Simulation summary

1. fragmentation of surface-bound Al(N(CH₃)₂)F into AlF and N(CH₃)₂ adsorbates on the aluminum-terminated (100) facet of NiAl: harmonic transition-state theory on optB88-vdW//rev-vdW-DF2 (remark: the same calculation in rev-vdW-DF2 missed its lab check on barriers) log10 k_fwd (s⁻¹) at 200 °C 5.2, log10 k_fwd (s⁻¹) at 300 °C 6.7, log10 k_fwd (s⁻¹) at 400 °C 7.7, log10 of the reverse rate constant in s⁻¹ at 300 °C, per site at unit coverages 5.2